ZrIn2Ga (space group I4/mmm), neutral Zr monovacancy, 36 atoms per supercell
functional: r2SCAN meta-GGA
density of states within about 0.4 eV of the Fermi level: 0.335 states/eV per atom

Sc7AlN8 (space group P2/m), N-site As (site 3 of 4), substitution level 1/16
functional: r2SCAN meta-GGA
lattice constant a: 5.476 Å
lattice constant b: 3.249 Å
lattice constant c: 10.87 Å

Sc2FeAg (space group P4/mmm)
functional: rMS-RPBEl
density of states within about 0.2 eV of the Fermi level: 0.473 states/eV per atom
mean Fermi velocity: 5.024 10⁵ m/s

Rh3Cu (space group P-6m2), (11-20) face, film 4.0 angstroms in thickness
functional: r2SCAN+SOC
work function: 4.3 eV